Simulation summary

- CCHC(C)CHCCHC(ads) on Ru(10-11): rev-vdW-DF2 q_Bader(ads) -1.93 e, adsorption-induced work function change at a coverage of one adsorbate per 0.93 nm² -0.61 eV, highest harmonic vibrational frequency of the adsorbate 3032 cm⁻¹
- CH2N adsorbed on Mo(321): rev-vdW-DF2 q_Bader(ads) -1.22 e, adsorption-induced work function change at a coverage of one adsorbate per 1.11 nm² -0.09 eV, highest harmonic vibrational frequency of the adsorbate 2758 cm⁻¹